DFT results

Formula; System; Method; Remark; Result
transition state of the gas-phase abstraction Ru(CH2CHCHCH2)(PhEt) + NH2 → Ru(cyclo[C(CHCH3)CHCHCHCHCH])(CH2CHCHCH2) + NH3; "doublet path; PhEt: ethylbenzene"; ωB97X-D3(BJ); -; "breaking C–H bond length 1.28 Å; Mayer bond order of the breaking C–H bond 0.56; bond-forming N···H distance 1.31 Å; MBO of the forming N–H bond 0.51"
reactant complex of the gas-phase abstraction Ni(tmeda)Cl2 + NH2 → Ni(CH3N(CH2)CH2CH2N(CH3)CH3)Cl2 + NH3; "doublet; tmeda: tetramethylethylenediamine"; ωB97X-D3(BJ); spin-contaminated; "d(C–H) for the bond broken by the reaction 1.10 Å; MBO(C–H) for the bond broken during the reaction 0.95; nitrogen–hydrogen distance for the bond that the reaction forms 2.58 Å; Mayer bond order (MBO) of the N–H bond created during the reaction 0.00"
transition state of the gas-phase abstraction Ru(cymene)(chd) + CH3 → Ru(cyclo[C(C(CH3)2)CHCHC(CH3)CHCH])(chd) + CH4; "doublet path; chd: 1,3-cyclohexadiene, cymene: p-cymene"; ωB97X-D3(BJ); -; "breaking C–H bond length 1.28 Å; Mayer bond order of the breaking C–H bond 0.52; bond-forming C···H distance 1.43 Å; MBO of the forming C–H bond 0.52"
the gas-phase abstraction Si(OCH3)4 + NH2 → Si(OCH2)(OCH3)3 + NH3; -; ωB97X-D3(BJ); -; "C–H bond distance (reacting bond, first reactant) 1.10 Å; Mayer bond order of the first reactant's reacting carbon–hydrogen bond 0.97; Hirshfeld partial charge on C at the reaction center of the first reactant -0.02 e"
reactant complex of the gas-phase abstraction Mo(PhMe)2 + CH3 → Mo(cyclo[C(CH2)CHCHCHCHCH])(PhMe) + CH4; S = 1/2; ωB97X-D3(BJ); -; "d(C–H) for the bond broken by the reaction 1.10 Å; MBO(C–H) for the bond broken during the reaction 0.96; carbon–hydrogen distance for the bond that the reaction forms 5.17 Å; Mayer bond order (MBO) of the C–H bond created during the reaction 0.00"